HSE06 gives Al3InSi2O10 (Pnn2) (on the lattice of Al3GaSi2O10) a calculated lowest direct band-gap energy E_dir of 6.154 eV.
HSE06 predicts that Pd3In (Pm-3m) (+1.6% uniaxial strain along [110]) has an electronic DOS in a window of about ±0.2 eV centered on the Fermi energy of 0.468 states/eV per atom, a ⟨v_F⟩ of 5.509 10⁵ m/s, an E_strain of 0.949 meV atom⁻¹ and a uniaxial stress σ (positive in tension) of 1.256 GPa.
HSE06 predicts that I4InNaRb2 (P2/m, monoclinic) has a calculated band gap of 3.5 eV.
HSE06 gives BaO3Si (Pm-3m, cubic) (same cell size and shape as SrSiO3) (remark: without LO-TO splitting) a highest phonon wavenumber at q = 0 (without LO–TO splitting) of 632 cm^-1.
HSE06 gives AlCo3Mn2 (Cmmm, orthorhombic) ((100) biaxial strain, ε = +1.5%) an electronic DOS in a window of about ±0.2 eV centered on the Fermi energy of 0.417 states/eV per atom, a spin polarisation near the Fermi level of -32.36 %, a maximum site-projected spin moment of 3.934 μ_B, an E_strain of 3.659 meV atom⁻¹ and a mean in-plane normal stress in the tension-positive convention of 2.493 GPa.
HSE06 predicts that Ba2LuAsO6 (Fm-3m) has a conduction-band effective mass of 0.37 m₀.
PBEsol gives RuCoNiAl3 (P4mm) (-1% biaxial strain in the (001) plane) (remark: doubtful) an unscreened plasma frequency along c of 3.452 eV.
SevenNet-0+D3(BJ) (machine-learned potential) gives K2Mg2Si2O7 (P-31m) (at 4.5 GPa) an average volume per atom of 11 Å^3/atom.